First-principles data

substitutional Ni atom in the top layer of Cu(111) / rev-vdW-DF2 / perpendicular height of nickel measured from the outermost atoms of the clean surface: -0.07 Å / shift of Ni from its lattice site: 0.07 Å / nearest-neighbor Ni–Cu distance: 2.47 Å / net Bader charge of Ni: -0.09 e / max. host atom displacement: 0.02 Å
Pt(111) with one Pt atom 2.3 Å below the surface replaced by Ni / rev-vdW-DF2 (remark: magnetic, but relaxed without spin) / perpendicular height of nickel measured from the outermost atoms of the clean surface: -2.35 Å / shift of Ni from its lattice site: 0.04 Å / nearest-neighbor Ni–Pt distance: 2.72 Å / net Bader charge of Ni: 0.42 e / max. host atom displacement: 0.09 Å
substitutional Ni atom in the top layer of W(110) / rev-vdW-DF2 / perpendicular height of nickel measured from the outermost atoms of the clean surface: -0.18 Å / shift of Ni from its lattice site: 0.18 Å / nearest-neighbor Ni–W distance: 2.57 Å / net Bader charge of Ni: -0.41 e / max. host atom displacement: 0.04 Å
Ni substituting for one Si atom at a depth of 0.4 Å in Si-terminated NbSi2(10-12), structural relaxation displaces nickel from the site / rev-vdW-DF2 / perpendicular height of nickel measured from the outermost atoms of the clean surface: -1.44 Å / shift of Ni from its lattice site: 1.06 Å / nearest-neighbor Ni–Si distance: 2.20 Å / nearest-neighbor Ni–Nb distance: 2.50 Å / net Bader charge of Ni: -0.94 e / max. host atom displacement: 1.14 Å